Simulation summary

Compound & Space group & System & Method & Remark & Result \\
\hline
Sr2InReO6 & P2_1/c, no. 14 & (010)-oriented surface, 8.6 Å thin film & BLYP & - & largest on-site spin moment 1.348 μB \\
sinoite (Si2N2O) & - & niobium-for-silicon substitution, substituted fraction x = 1/16 & HISS & doubtful: differences from other cells or methods may come from unequal k-meshes, smearings or other settings & largest on-site spin moment 0.498 μB \\
AuCoF6 & P-1, no. 2 & sheet, 1 ML & r2SCAN+rVV10 & - & largest on-site spin moment 3.008 μB \\
Cs2CuMnCl6 & I4/mmm & - & HSE06 & doubtful & largest on-site spin moment 4.477 μB \\
CdVO3 & Pnma, no. 62 & - & r2SCAN & - & largest on-site spin moment 0.785 μB \\
CsScMnBr6 & P312, no. 149 & (11-20)-oriented surface, 3.4 Å thin film & r2SCAN+rVV10 & - & largest on-site spin moment 4.463 μB \\
NaTl2CrCl6 & P-3m1, no. 164 & (11-20)-oriented surface, 6.9 Å thin film & r2SCAN & - & largest on-site spin moment 2.800 μB \\
hexagonal diamond Si & - & cadmium on a lattice site, substituted fraction x = 1/48 & HSE06 & - & largest on-site spin moment 0.087 μB \\
Cs2PuCl6 & P-3m1, no. 164 & - & PBEsol+U & - & largest on-site spin moment 4.010 μB \\
CrHfCN & P3m1, no. 156 & - & HSE06 & - & largest on-site spin moment 2.925 μB \\
MnFe3PdNi & Pm, no. 6 & - & r2SCAN & doubtful: a reported test of magnetic order or of stability may not show what is said of it & largest on-site spin moment 3.657 μB \\
Cs2LiPO4 & Cmc2_1, no. 36 & neutral hydrogen interstitial defect, 32-atom simulation cell & PBEsol+D3(BJ) & doubtful: the cell's symmetry or starting geometry may have kept it from a lower structure & largest on-site spin moment 0.304 μB \\
Sr2FeNiO6 & Fm-3m & neutral O vacancy, 40-atom cell & HSEsol & - & largest on-site spin moment 3.314 μB \\
Y2TiNbSi2 & P-4m2, no. 115 & neutral titanium-on-niobium antisite, 24-atom simulation cell & r2SCAN & - & largest on-site spin moment 0.895 μB \\
Li2FeBr4 & Cmmm & - & optPBE-vdW & - & largest on-site spin moment 3.466 μB \\
Li3CeSb2 & P-3m1, no. 164 & (10-10)-oriented surface, 7.9 Å thin film & HISS & - & largest on-site spin moment 1.002 μB \\
Cs2K2HgAs2 & R-3m, no. 166 & neutral cesium vacancy, 28-atom simulation cell & HLE17 & - & largest on-site spin moment 0.073 μB \\
Sr4RuMnO8 & Cmmm, no. 65 & - & sX-LDA & not the ground state & largest on-site spin moment 3.933 μB \\
La2ZnVO6 & R-3, no. 148 & (11-20)-oriented surface, 8.4 Å thin film & r2SCAN+D3(BJ) & doubtful: the result may have an error that comes from the set-up or the analysis & largest on-site spin moment 0.813 μB \\
Cs2RbFeF6 & Fm-3m, no. 225 & - & PBEsol & - & largest on-site spin moment 4.040 μB \\
TlNiO3 & Pnma, no. 62 & (001)-oriented surface, 5.2 Å thin film & HSE06 & - & largest on-site spin moment 0.952 μB \\
CsCaMnCl6 & C2 & - & PBEsol+SOC & - & largest on-site spin moment 3.661 μB; largest magnitude of the atomic orbital moment μ_L 0.003 μB \\
MnSe & P63mc & (10-10) surface, 14.3 Å film & PBEsol+U & not the ground state & largest on-site spin moment 4.596 μB \\
Cr4MoWS4Se8 & Cm & - & TASK & - & largest on-site spin moment 2.887 μB \\
KCrS2 & P-3m1, no. 164 & (10-10)-oriented surface, 6.2 Å thin film & PBEsol & - & largest on-site spin moment 2.715 μB \\
Fe5Co3Pd2 & P4/mmm, no. 123 & (101)-oriented surface, 10.8 Å thin film & HSE06 & doubtful: the result may have an error that comes from the set-up or the analysis & largest on-site spin moment 3.444 μB \\
Rb2NaMnF6 & I4/mmm, no. 139 & - & HSE06 & - & largest on-site spin moment 3.472 μB \\
BaCoF6 & R-3m, no. 166 & (11-20)-oriented surface, 10.9 Å thin film & HSE06 & doubtful: the cell isn't fully relaxed & largest on-site spin moment 3.588 μB \\
Fe2TlSnO6 & R3, no. 146 & arsenic-for-tin substitution, substituted fraction x = 1/4 & HSE06 & - & largest on-site spin moment 4.089 μB \\
NiF3 & R-3 & (11-20) surface, 12.0 Å film & HSE06 & - & largest on-site spin moment 0.949 μB \\
orthorhombic CuGeO3 & - & - & LDA & not the ground state & largest on-site spin moment 0.000 μB \\
FeSeO3F & P21/c & - & r2SCAN & not the ground state & largest on-site spin moment 4.060 μB \\